DFT results

CoAgAl2 (space group P4/mmm), -3.6% biaxial strain in the (001) plane by DFT (PBEsol) → lowest optical phonon at the zone centre (negative if imaginary) 82.74 cm⁻¹
LuPd4P2 (space group P42/mnm) by DFT (PBEsol) → lowest optical phonon at the zone centre (negative if imaginary) 42.95 cm⁻¹